Formula	Case	Method	Remark	Result
polar orthorhombic (Pca21) HfO2 with Lu on 18.8% of the cation sites and compensating vacancies on 4.69% of the O sites	stress-free, one quasi-random Hf26Lu6O61 cell	r2SCAN+rVV10	the polar phase is strongly distorted; a more distorted form of the stress-free polar phase is lower	mean Bader charge of Lu 2.22 e; mean Bader charge of Hf 2.72 e; mean Bader charge of O -1.38 e
lutetium- and tantalum-codoped Hf0.5Zr0.5O2, space group Pbcn (No. 60), cation-site fractions 6.25% Lu and 6.25% Ta	stress-free, one quasi-random Hf14Zr14Lu2Ta2O64 cell	r2SCAN+rVV10	-	mean Bader charge of Lu 2.23 e; mean Bader charge of Hf 2.73 e; mean Bader charge of Zr 2.70 e; mean Bader charge of Ta 3.05 e; mean Bader charge of O -1.35 e